Calculated properties

When a Te atom occupying a P lattice site (TeP) in Ga4PAs3 (#115) (1 in 4) is calculated with r2SCAN meta-GGA (remark: doubtful), the ΔE_sub is 1.38 eV.
When a (111) film of Pt (about 9 Å thick, with Ni for the outermost Pt) is calculated with DFT-LDA, the WF is 5.24 eV.
When a (110) slab of SrCaPdGa (#38) (10.7 Å film) is calculated with r2SCAN meta-GGA, the E_surf is 0.71 J/m2.
We ran HSE06 hybrid DFT on a (11-20)-oriented slab of Ca2AgAuAs2 (about 9 Å thick, with Hg for the outermost Ag) (remark: doubtful: this k-mesh is coarse for a metal) and found that its WF is 4.38 eV.
We ran SG4 on the neutral Zn vacancy (VZn) (next to 1 Au, 1 Sr and 12 Zn) in SrAuZn11 (#2) (26-atom cell, from the pure elements) (remark: doubtful: it includes the strain energy of another functional's geometry) and found that its formation energy is 1.05 eV.
We ran GAM on a Se atom occupying a S lattice site (SeS) in a sheet of NbS2 (1 in 24) and found that its electronic DOS in a window of about ±0.4 eV centered on the Fermi energy is 0.321 states/eV per atom.
We ran r2SCAN meta-GGA on a neutral Al-on-Ga antisite (site 3 of 3) in InGa3Al3Sb7 (Imm2) (28-atom cell, from the pure elements) and found that its formation energy is -0.09 eV.
When a neutral Ni-on-Cu antisite in CoNi3CuAl5 (P4mm) (40-atom cell, from the pure elements) is calculated with SevenNet-0 (machine-learned potential), the formation energy is -0.76 eV.
When Pd3AuCu2Sn8 (#6) is calculated with HSE12s, the electronic DOS in a window of about ±0.4 eV centered on the Fermi energy is 0.321 states/eV per atom.
When an ultrathin sheet of AsSe2 (#12) (5 layers) is calculated with r²SCAN+rVV10, the average electron effective mass is 0.20 m₀.
We ran rev-vdW-DF2 on ZrTi3Pt4Si4 (Pm) and found that its electronic DOS in a window of about ±0.4 eV centered on the Fermi energy is 0.428 states/eV per atom.
We ran rVV10 on TaNbCSe2 (#8) and found that its ΔEf is -0.75 eV atom⁻¹.
We ran r2SCAN meta-GGA on La3NiSi3 (#44) and found that its electronic DOS in a window of about ±0.2 eV centered on the Fermi energy is 0.737 states/eV per atom.
We ran DFT (PBEsol) on Mg2Ag3PdZn2 (Fmmm) and found that its density ρ is 8.004 g/cm^3, its ⟨dNN⟩ is 2.758 Å, its cell length a is 7.154 Å, its lattice parameter b is 8.398 Å, its c is 8.417 Å and its mean nearest-neighbour (NN) distance of silver for a coordination number of 12 is 2.831 Å.
When a Cu atom occupying a Pt lattice site (CuPt) (site 1 of 3) in Sr2Pt4Zn3Ga (#21) (1 in 12) is calculated with HSE06 hybrid DFT, the ΔE_sub is 1.47 eV.
When Ru4Rh3Co5 (P3m1) is calculated with revTPSS (remark: doubtful: it includes the strain energy of another functional's geometry), the ΔEf is 0.12 eV atom⁻¹.